polar orthorhombic (Pca21) Hf0.5Zr0.5O2 with Se on 1.56% of the anion sites (stress-free, one quasi-random Hf16Zr16O63Se cell, single domain, axis 1 the long one and 3 along the polarization as counted from fluorite) was studied in r2SCAN+rVV10, where its frozen-ion piezoelectric constant e33 equals 0.59 C/m2, its internal-strain term of e33 equals -2.01 C/m2 and its clamped-ion component C33 of the elastic tensor equals 431 GPa.
Hf0.5Zr0.5O2 in the polar orthorhombic Pca2_1 structure with Gd replacing 6.25% and Si replacing 3.12% of the cations, charge-balanced by vacancies on 1.56% of the O sites (σ = 0, Zr15Hf14Gd2SiO63 SQS (one configuration), monodomain, direction 1 = longest axis, direction 3 = +P defined from the fluorite structure) was studied in r2SCAN+rVV10, where its frozen-ion piezoelectric constant e33 equals 0.58 C/m2, its internal-strain term of e33 equals -1.34 C/m2 and its clamped-ion component C33 of the elastic tensor equals 436 GPa.